DFT results

compound & case & functional & QTAIM (Bader) charge of the reacting Si atom at the transition state [e] & QTAIM (Bader) charge of the reacting C atom at the transition state [e] & QTAIM (Bader) charge of the reacting N atom at the transition state [e] & QTAIM (Bader) charge of the reacting O atom at the transition state [e] \\
\hline
hydroxylated α-cristobalite SiO$_2$(101) with 4.9 single silanols per nm² & reaction O-SiMe3* + N2O → O-SiMe2(OMe)* + N2 (oxidant's insertion; following O-H* + SiMe3(NMe2) → O-SiMe3* + HNMe2; the grafted Si is bonded to one O of the surface), 1.63 nm² cell & r2SCAN+rVV10 & 3.05 & -0.52 & 0.08 & -0.59 \\